{"compound": "free-standing (110) slab of tetragonal (P42/nmc) HfO₂ with 2 cation layers", "system": "indexed on a 3.6 × 3.6 × 5.2 Å cell, in-plane lattice relaxed, with areas as cut, bare", "method": "PBEsol in Quantum ESPRESSO on r2SCAN+rVV10 geometries", "remark": "not checked against measurements; the film left that phase as it relaxed, and what it became depends on the search", "excess energy per surface area (mean of both faces, relative to the crystal) [J/m²]": 0.669}